DFT results

harmonic transition-state theory on RPBE//rev-vdW-DF2 run on CH3CH2OH* → CH3CH2O* + H* on Ru(0001) precovered with 5.9 CH3/nm², slab cell with a surface area of 1.02 nm² finished: log10 of the reverse reaction rate per site in s⁻¹ at unit coverages and 300 °C = 2.0